When a C atom (in C5HF6O2; bonded to O and 2 C; one of 2 alike) of reacted hexafluoroacetylacetone (enol) (split into C5HF6O2 (on Si) and H (on O)) on dried amorphous SiO2, with strained, exposed Si and 1.4 free OH per nm² (coverage 0.69 per nm²) is calculated with r²SCAN ΔSCF on r²SCAN+rVV10 geometries (remark: not checked against measurements; one small patch, and a learned potential made the glass; the surface is metastable, as it has a lower form; other products may be lower), the C 1s core-level shift (CLS) with respect to the C atom of the free Hhfac molecule that is bonded to O and 2 C and lies 1.31, 1.36 and 1.52 Å from its heavy neighbours is -0.54 eV, the initial-state part of the C 1s shift (relative to C bonded to O and 2 C in gaseous Hhfac, 1.31, 1.36 and 1.52 Å from its heavy neighbours) is -0.12 eV and the final-state (screening) part of the C 1s shift (relative to C bonded to O and 2 C in gaseous Hhfac, 1.31, 1.36 and 1.52 Å from its heavy neighbours) is -0.42 eV.

We ran r²SCAN ΔSCF on r²SCAN+rVV10 geometries on a C atom (bonded to 3 H and Si; one of 3 alike) of intact adsorbed SiMe3Cl on TiN(100) (clean surface) (coverage 0.86 per nm²) (remark: not checked against measurements; at best metastable, as a reacted form is lower; the hole is probably overscreened in this small cell) and found that its C 1s core-level shift relative to C bonded to 3 H and Si in gas-phase SiMe3Cl (adsorbate-free surface's work function added) is -1.58 eV and its final-state (screening) part of the C 1s shift (relative to C bonded to 3 H and Si in gaseous SiMe3Cl, after adding the adsorbate-free surface's work function) is -2.13 eV.

We ran RPBE ΔSCF on r²SCAN+rVV10 geometries on a C atom (bonded to H, 2 C and Mg, and to Ru of the surface) of intact adsorbed MgCp2 on Ru(0001), with a quarter layer of O in hcp hollows (2×2) (coverage 0.99 per nm²) (remark: not checked against measurements; partly dissociated, with a bond stretched by over 18%) and found that its core-level C 1s binding-energy shift (relative to C bonded to H, 2 C and Mg in gaseous MgCp2, after adding the adsorbate-free surface's work function) is -0.97 eV.

We ran RPBE ΔSCF on r²SCAN+rVV10 geometries on a C atom (bonded to H and 2 C, and to Ir of the surface; one of 4 alike) of intact adsorbed aniline on 0.25 ML O(fcc)/Ir(111)-(2×2) (coverage 0.98 per nm²) (remark: not checked against measurements; a bond of the surface opens) and found that its C 1s CLS after adding the surface's pre-adsorption work function (ref. C in gas-phase aniline, bonded to H and 2 C, non-H neighbours at 1.39 and 1.40 Å) is 0.07 eV.

We ran r²SCAN ΔSCF on r²SCAN+rVV10 geometries on a C atom (in C4H12NSi; bonded to 3 H and Si; C-Si 1.86 Å) of the adsorbed product of the step SiMe2(NMe2)2 → SiMe2(NMe2)* + NMe2* on clean (0001)-oriented α-Al<sub>2</sub>O<sub>3</sub> surface (coverage 0.73 per nm²) (remark: not checked against measurements; the product may have lower forms) and found that its C 1s binding energy shift relative to C bonded to 3 H and one Si in gas-phase SiMe2(NMe2)2 is -0.51 eV, its initial-state contribution to the C 1s core-level shift relative to C bonded to 3 H and Si in gas-phase SiMe2(NMe2)2 is 0.37 eV and its ΔE<sub>final</sub>(C 1s) (screening part of the BE shift, vs C bonded to 3 H and Si in gas-phase SiMe2(NMe2)2) is -0.88 eV.

When a C atom (in C7H9Ru; bonded to 2 H and 2 C) of the adsorbed product of the step O-H* + Ru(EtCp)(dmpd) → O-Ru(EtCp)* + Hdmpd (dmpd = 2,4-dimethylpentadienyl) on monoclinic HfO<sub>2</sub>(-111) hydroxylated to 2.3 bridged and 2.3 terminal OH groups/nm² (coverage 0.76 per nm²) is calculated with HSE06 ΔSCF on r²SCAN+rVV10 geometries (remark: not checked against measurements; the product may have lower forms), the core-level C 1s binding-energy shift (relative to C bonded to 2 H and 2 C in gaseous Ru(EtCp)(dmpd)) is -0.19 eV.

When a C atom (bonded to 3 H and Pt; C-Pt 2.10 Å) of intact adsorbed Pt(MeCp)Me3 on bare Si(100), with buckled dimers (p(2×2)) (coverage 0.85 per nm²) is calculated with r²SCAN ΔSCF on r²SCAN+rVV10 geometries (remark: not checked against measurements; partly dissociated, with a bond stretched by over 18%; at best metastable, as a reacted form is lower; a charge-transfer final state, so the main line may lie higher), the core-level C 1s binding-energy shift (relative to C bonded to 3 H and Pt in gaseous Pt(MeCp)Me3) is -1.06 eV and the final-state (screening) part of the C 1s shift (relative to C bonded to 3 H and Pt in gaseous Pt(MeCp)Me3) is -1.64 eV.

When a C atom (bonded to 3 H and Si, and to Mo of the surface; one of 2 alike) of intact adsorbed SiMe3(NHSiMe3) on uncovered (110) face of molybdenum (coverage 0.89 per nm²) is calculated with RPBE ΔSCF on r²SCAN+rVV10 geometries (remark: not checked against measurements), the core-level C 1s binding-energy shift (relative to C bonded to 3 H and Si in gaseous SiMe3(NHSiMe3), after adding the adsorbate-free surface's work function) is -1.08 eV.